nine-layer rhombohedral BaO3Ru
functional: RPBE
unit-cell parameter a: 5.866 Å
c: 22.109 Å
lab value: a = 5.75, c = 21.6 Å (9R, ceramic)